[HISS] Y2ZrZn3(10-10) [P-3m1, no. 164], 8.4 Å film: computed band gap = 0.00 eV